Computed values

formula & space group & case & theory & remark & result \\
\hline
RbAgSiF6 & P312 & neutral O interstitial, 27-atom cell & r²SCAN & - & total magnetic moment per cell 2 μB \\
Hf3N2O3 & Cmc21 & C substituting for N (3-fold site), 1 in 8 & LDA & - & total magnetic moment per cell 1 μB; max. atomic spin moment m$_s$ 0.671 μB \\
Ba$_2$SeH$_2$ & P$\bar{3}$m1 & neutral H vacancy, 30-atom simulation cell & vdW-DF-C09 & doubtful: a missing or small moment may come from starting with too little spin, or none & total magnetic moment per cell 0.000 μB; max. atomic spin moment m$_s$ 0.000 μB \\
trigonal cesium bismuth bromide & - & Te at the Br position (next to 2 Bi), 1 of 18 replaced & GGA-PBEsol & - & total magnetic moment per cell 1 μB; max. atomic spin moment m$_s$ 0.413 μB \\
WMo2VTe8 & P-6m2 & Sb substituting for W, 1 in 4 & vdW-DF2 & doubtful: the moment doesn't fit the electron count, so bands are partly filled on this k-mesh & total magnetic moment per cell 4.13 μB; max. atomic spin moment m$_s$ 0.958 μB \\
KCd$_2$F$_5$ & Immm & O at the F position (3-fold site), 1 of 20 replaced & LDA & - & total magnetic moment per cell 1 μB; max. atomic spin moment m$_s$ 0.783 μB \\
Rb$_2$HgO$_2$ & I4/mmm & N at the O position, 1 of 18 replaced & r²SCAN & - & total magnetic moment per cell 1 μB; max. atomic spin moment m$_s$ 0.749 μB \\
stannite Cu2CdGeSe4 & I-42m & Ru substituting for Ge, 1 in 4 & MS0 & - & total magnetic moment per cell 0.001 μB; max. atomic spin moment m$_s$ 0.000 μB \\
Na$_5$BrI$_4$ & I4/mmm & S at the I position (site 2 of 2), 1 of 12 replaced & r²SCAN & - & total magnetic moment per cell 1 μB; max. atomic spin moment m$_s$ 0.745 μB \\
MgNiO$_2$ & Pmmm & Mn at the Ni position, 1 of 8 replaced & r²SCAN & - & total magnetic moment per cell 3 μB; max. atomic spin moment m$_s$ 4.188 μB \\
CuMnGaS$_3$ & P1 & neutral S vacancy (next to 1 Cu, 1 Ga and 2 Mn), 36-atom simulation cell & SOGGA & - & total magnetic moment per cell 0.001 μB; max. atomic spin moment m$_s$ 4.041 μB \\
BaAuSb & P6$_3$/mmc & Y at the Ba position, 1 of 8 replaced & BEEF-vdW & doubtful & total magnetic moment per cell 0.392 μB; max. atomic spin moment m$_s$ 0.092 μB \\
Cs$_2$Bi$_2$O$_5$ & P1 & N at the O position (site 5 of 5), doped with 20% nitrogen & WC & doubtful & total magnetic moment per cell 0.185 μB; max. atomic spin moment m$_s$ 0.031 μB \\
cesium octahydrotriborate (CsB$_3$H$_8$) & Cmcm & neutral Cs vacancy, 72-atom simulation cell & LDA & - & total magnetic moment per cell 0.980 μB; max. atomic spin moment m$_s$ 0.078 μB \\
B6P5As & Cm & neutral P vacancy (site 1 of 5), 24-atom cell & rev-vdW-DF2 & - & total magnetic moment per cell 0.999 μB; max. atomic spin moment m$_s$ 0.299 μB \\
Ti$_4$AgCu$_3$Al$_4$ & Amm2 & neutral Al on the Ti site (next to 1 Ag, 5 Al, 6 Cu and 4 Ti), 36-atom simulation cell & HSE & doubtful & total magnetic moment per cell 15.58 μB \\
B2 cobalt aluminide & Pm$\bar{3}$m & Hf at the Al position, doped with 12.5% hafnium & GGA-PBEsol & doubtful & total magnetic moment per cell 0.872 μB \\
lanthanum tantalate (LaTaO$_4$) & Cmc2$_1$ & Te at the Ta position, doped with 25% tellurium & SCAN+rVV10 & - & total magnetic moment per cell 1 μB; max. atomic spin moment m$_s$ 0.218 μB \\
cryolite-type sodium hexafluoroferrate & - & Mn at the Fe position, 1 of 4 replaced & GGA-PBEsol & - & total magnetic moment per cell 19 μB; max. atomic spin moment m$_s$ 4.036 μB \\
MnAu$_4$Al$_2$ & I4/mmm & neutral Al vacancy, 28-atom simulation cell & r²SCAN & doubtful & total magnetic moment per cell 0.242 μB \\
In$_5$GaN$_6$ & P2 & Zn at the In position (site 2 of 3), 1 of 10 replaced & HSE & doubtful & total magnetic moment per cell 0.250 μB; max. atomic spin moment m$_s$ 0.042 μB \\
ScIn$_5$N$_6$ & P3m1 & neutral In vacancy (site 4 of 5), 36-atom simulation cell & GGA-PBEsol & - & total magnetic moment per cell 3.001 μB; max. atomic spin moment m$_s$ 0.489 μB \\
β-tellurium trioxide & - & Ta at the Te position, 1 of 8 replaced & GGA-PBEsol & doubtful & total magnetic moment per cell 0.387 μB; max. atomic spin moment m$_s$ 0.020 μB \\
Mg$_2$SnSiN$_4$ & P2$_1$ & neutral Mg vacancy (site 2 of 2), 32-atom simulation cell & r²SCAN & - & total magnetic moment per cell 2 μB; max. atomic spin moment m$_s$ 0.546 μB \\